DFT results

formula; symmetry; case; functional; remark; result
pristine W(110); -; "reaction Hf(NEtMe)4 → C12H31HfN4* + H* (by C-H scission; Hf(NEtMe)4 = tetrakis(ethylmethylamido)hafnium) at a full inhibitor layer of bis(dimethylamino)dimethylsilane (bound by SiMe2(NMe2)2 → SiC4H12N* + C2H6N*; 1.3 per nm²), A = 1.48 nm², P = 10 Pa"; transition-state theory on r2SCAN+rVV10; "not checked against measurements; a product has no bond to the surface, and might desorb; an unconfirmed saddle; with estimated vibrations"; log10 of the back-reaction rate constant in s⁻¹ at 250 °C 4.4
Se–Au pair (neutral atoms, isolated); -; state: lowest found, energy reference: free atoms; scalar-relativistic PBE0; not checked against measurements; "interatomic potential at 0.35 Å 9196.9 eV; interatomic potential at 0.4 Å 6330.5 eV; interatomic potential at 0.45 Å 4468.5 eV; interatomic potential at 0.5 Å 3184.2 eV; interatomic potential at 0.6 Å 1677.2 eV; interatomic potential at 0.7 Å 954.5 eV"
amorphous In-Ga-Zn oxide (In:Ga:Zn = 1:3:6); -; "Ga atom (bonded to 4 O; 3.05 Å from the defect) at an O vacancy holding two H (charge 0; as two H on metals; the missing O was bonded to 1 In, 1 Ga and 1 Zn; nearest metals Ga at 2.2 Å, Zn at 2.2 Å, In at 2.3 Å, Zn at 3.3 Å and Zn at 3.5 Å)"; r²SCAN; "not checked against measurements; a learned potential made the glass; with the core hole its sign may differ"; "initial-state Ga 1s binding energy relative to the average for gallium in the defect-free film -0.47 eV; initial-state Ga 1s core-level binding energy shift relative to the same atom in the defect-free structure 0.02 eV"
pristine Ru(0001); -; "reaction tBuCOOH → C5H9O2* + H* (by C-H scission; tBuCOOH = pivalic acid), A = 1.01 nm², P = 10 Pa"; transition-state theory on rev-vdW-DF2//r2SCAN+rVV10; "this method missed its lab check on sticking probabilities; with estimated vibrations"; log10 of the surface reaction rate constant relative to the adsorbed state, k in s⁻¹, T = 250 °C 5.2
wurtzite InN; P63mc; La on In's site; r2SCAN with HSE06 band edges; this method missed its lab check; sole stable charge state 0.00 e
Be–Tc pair (neutral atoms, isolated); -; lowest state found, E_int/Vnn, with Vnn the nuclear repulsion energy; scalar-relativistic r2SCAN; "not checked against measurements; r2SCAN's free Tc atom has a configuration that isn't the lowest in CCSD(T)"; "ratio of the interatomic potential to the unscreened nuclear Coulomb repulsion at 0.7 Å 0.0376; ratio of the interatomic potential to the unscreened nuclear Coulomb repulsion at 0.8 Å 0.0261; ratio of the interatomic potential to the unscreened nuclear Coulomb repulsion at 0.9 Å 0.0177; ratio of the interatomic potential to the unscreened nuclear Coulomb repulsion at 1 Å 0.0120; ratio of the interatomic potential to the unscreened nuclear Coulomb repulsion at 1.1 Å 0.00809; ratio of the interatomic potential to the unscreened nuclear Coulomb repulsion at 1.2 Å 0.00528"
amorphous gallium-zinc oxide (1:1 Ga:Zn); -; Ga atom (bonded to 4 O at 1.81 to 1.89 Å), no defects, quench #2; r²SCAN; "such values missed their lab check; a learned potential made the glass"; "gallium-71 quadrupolar coupling C_Q 18.0 MHz; quadrupolar asymmetry parameter ηQ 0.82"
a-In–Ga–Zn–O with cation ratio In:Ga:Zn = 1:4:1; -; "Ga atom (bonded to 4 O; 2.83 Å from the defect) at an O vacancy (charge 0; the missing O was bonded to 3 Ga; nearest metals Ga at 1.4 Å, Ga at 1.6 Å, Ga at 2.1 Å, Ga at 2.8 Å and Ga at 3.4 Å)"; HSE06 on r2SCAN geometries; "such values missed their lab check; a learned potential made the glass"; gallium-71 quadrupolar coupling C_Q -14.9 MHz
Mg–Mo pair (neutral atoms, isolated); -; lowest state found, E_int/Vnn, with Vnn the nuclear repulsion energy; scalar-relativistic r2SCAN; not checked against measurements; "ratio of the interatomic potential to the unscreened nuclear Coulomb repulsion at 1.1 Å 0.00996; ratio of the interatomic potential to the unscreened nuclear Coulomb repulsion at 1.2 Å 0.00722; ratio of the interatomic potential to the unscreened nuclear Coulomb repulsion at 1.3 Å 0.00523; ratio of the interatomic potential to the unscreened nuclear Coulomb repulsion at 1.4 Å 0.00385; ratio of the interatomic potential to the unscreened nuclear Coulomb repulsion at 1.5 Å 0.00291; ratio of the interatomic potential to the unscreened nuclear Coulomb repulsion at 1.6 Å 0.00222"
Pt; Fm-3m; slip by 1/2[110] on the (001) plane; PBEsol on r2SCAN geometries; not checked against measurements; unstable stacking-fault energy, relaxed only along the normal 632 mJ/m²
a-In–Ga–Zn–O with cation ratio In:Ga:Zn = 1:3:2; -; "O atom (bonded to 2 Ga and 1 Zn; 3.53 Å from the defect) at interstitial H (charge +1; as a hydroxyl; nearest metals Ga at 2.5 Å, Zn at 2.6 Å, Zn at 2.6 Å, Zn at 2.7 Å and Zn at 2.7 Å)"; HSE06 on r2SCAN geometries; "such values missed their lab check; a learned potential made the glass"; ¹⁷O NMR quadrupolar coupling parameter C_Q 4.97 MHz
the gas-phase protolysis Pt(MeCp)(CH3)3 + N2H4 → Pt(NH2NH)(MeCp)(CH3)2 + CH4; -; -; transition-state theory with Eckart tunneling on PW6B95-D3(BJ)//ωB97X-D3(BJ); the same calculation in ωB97M-V missed its lab check on rates; "log10 k_HPL at 100 °C (k in cm³/molecule/s) -40.3; log10 k_HPL at 200 °C (k in cm³/molecule/s) -35.2; log10 k_HPL at 300 °C (k in cm³/molecule/s) -31.8; log10 k_HPL at 400 °C (k in cm³/molecule/s) -29.2"
layered Al-doped Pca2₁ HfO2, Al on 6.25% of cation sites filling adjacent cation planes ⊥ b in turn, with compensating vacancies on 1.56% of O sites; -; cell and ions relaxed to zero stress, Hf30Al2O63 cell, single-domain state, 1 along the long axis, 3 along P measured from the fluorite phase; r2SCAN+rVV10; not checked against measurements; "33 component of the piezoelectric strain tensor d -2.6 pm/V; 31 component of the piezoelectric strain tensor d -5.5 pm/V; 32 component of the piezoelectric strain tensor d -1.2 pm/V; 15 component of the piezoelectric strain tensor d -4.4 pm/V; 24 component of the piezoelectric strain tensor d 7.5 pm/V; d33,f of a substrate-clamped film along the c axis -4.19 pm/V"
disordered RuO2 on Ru(0001) with an OH density of 3.8 nm⁻² (ruthenium native-oxide model); -; "reaction O-H* + Ru(tmm)(CO)3 → O-Ru(CO)3(tmm·H)* (Ru(tmm)(CO)3 = tricarbonyl(trimethylenemethane)ruthenium) at a full inhibitor layer of bis(dimethylamino)dimethylsilane (bound by SiMe2(NMe2)2 + H* → SiC4H12N* + C2H7N; 1.9 per nm²), less one molecule per cell,, A = 1.57 nm², P = 10 Pa"; transition-state theory on r2SCAN+rVV10; "not checked against measurements; from a constrained structure, not a true saddle; one patch of a glass that a learned potential made; other bonds change too; the product can fall back, so it assumes a further step that takes 1 s; the true top may be higher; with estimated vibrations"; "log10(net TOF / s⁻¹) at 150 °C, without competing reactions -2.1; log10(net TOF / s⁻¹) at 250 °C, without competing reactions -4.0; log10(net TOF / s⁻¹) at 350 °C, without competing reactions -5.6"
vacancy-compensated Gd-doped Pca2₁ Hf0.5Zr0.5O2, Gd on 6.25% of cation sites and vacancies on 1.56% of O sites; -; (001) film, +1% biaxial strain, Hf15Zr15Gd2O63 SQS cell, homogeneous polarization switching with polar and spacer layers interchanged; r²SCAN; not checked against measurements; "ferroelectric switching barrier 25.5 meV per formula unit; energy difference between the reversed and initial states at fixed dopant positions 13.9 meV per formula unit; ferroelectric polarization Ps along c, half of the total reversal 2P_s 42.4 μC/cm²"
the gas-phase insertion TaBr5 + SiH2 → Ta(SiH2Br)Br4; -; -; r2SCAN-D4//ωB97X-D3(BJ); "the same calculation in ωB97M-V missed its lab check on transition metals' reaction enthalpies; the bond is only partly broken in the product"; enthalpy change of the reaction at 298 K -221.0 kJ mol⁻¹